Calculated properties

- La2FeRhSi2 in P-4m2: DFT-r2SCAN mean Bader basin volume (La) 25.3 Å³, mean Bader basin volume (Fe) 13.5 Å³, mean Bader basin volume (Rh) 19.1 Å³, mean Bader basin volume (Si) 21.5 Å³